DFT results

N on O's site with added F near the interface of amorphous SiO2 on amorphous InGaZnO4 (model 2), 1.5 Å into the amorphous InGaZnO4 from interface 1
functional: HSE06 hybrid DFT
remark: one site in one model; a metastable level; includes a wider rearrangement of the stack; this method missed its lab check
E(+1/0) − E<sub>V</sub>, with E<sub>V</sub> of amorphous InGaZnO<sub>4</sub>: 1.27 eV

interstitial O near the interface of amorphous Al2O3 on amorphous InGaZnO4, 0.5 Å into the amorphous InGaZnO4 from interface 1, bonded to 1 O at charge +2, bonded to 2 Ga + 1 Zn at charge -2
functional: r2SCAN meta-GGA
remark: one site in one model; a metastable level in HSE06; the glass itself may hold the carrier; includes a wider rearrangement of the stack; the defect moves or rebonds away from this site; not converged with the cell's size; the same calculation in HSE06 missed its lab check
E(+1/-2) − E<sub>V</sub>, with E<sub>V</sub> of amorphous InGaZnO<sub>4</sub>: 0.49 eV
E(-1/-2) − E<sub>V</sub>, with E<sub>V</sub> of amorphous InGaZnO<sub>4</sub>: 0.21 eV